DFT results

a single Cu adatom on Cu(111) with Ti in a quarter of its top layer was studied in PBEsol (remark: the same calculation in r2SCAN+rVV10 missed its lab check on metal adatoms; the added element's arrangement is assumed), where its E$_{ad}$, free-atom reference (negative for exothermic adsorption) equals -3.297 eV.

a single Mo adatom on two layers of pseudomorphic Ir on Rh(111) was studied in RPBE (remark: the same calculation in r2SCAN+rVV10 missed its lab check on metal adatoms; the added element's arrangement is assumed), where its E$_{ad}$, free-atom reference (negative for exothermic adsorption) equals -4.720 eV.

Within PBEsol, a single Al atom adsorbed on Mo(100) (remark: the same calculation in r2SCAN+rVV10 missed its lab check on metal adatoms) is found to have an E$_{ad}$, free-atom reference (negative for exothermic adsorption) of -5.109 eV.

Within r²SCAN+rVV10, a single Ru adatom on W(100) (remark: this method missed its lab check on metal adatoms; the program warned about an electronic state; the slab's magnetism may be an artefact) is found to have an E$_{ad}$, free-atom reference (negative for exothermic adsorption) of -6.965 eV.

a single Ru adatom on Ru(0001), with a full layer of H in fcc hollows was studied in RPBE (remark: the same calculation in r2SCAN+rVV10 missed its lab check on metal adatoms; the adatom is metastable, as it's lower once it enters or rearranges the surface; functionals disagree on its spin), where its E$_{ad}$, free-atom reference (negative for exothermic adsorption) equals -3.433 eV.

a single aluminum adatom on the chlorine-terminated (111) surface of silicon (one chlorine atom per top-layer atom) was studied in HSE06+D3(BJ)//r²SCAN+rVV10 (remark: the same calculation in r2SCAN+rVV10 missed its lab check on metal adatoms; the program warned about an electronic state; may depend on the cell and k-mesh), where its E$_{ad}$, free-atom reference (negative for exothermic adsorption) equals -1.643 eV.

Within PBEsol, a single Ni atom adsorbed on Ta(110) (remark: the same calculation in r2SCAN+rVV10 missed its lab check on metal adatoms) is found to have an E$_{ad}$, free-atom reference (negative for exothermic adsorption) of -5.596 eV.

an isolated Mo adatom on one Pt layer pseudomorphic with Ir(111) was studied in r²SCAN+rVV10 (remark: this method missed its lab check on metal adatoms; functionals disagree on its spin; the added element's arrangement is assumed), where its E$_{ad}$, free-atom reference (negative for exothermic adsorption) equals -3.496 eV.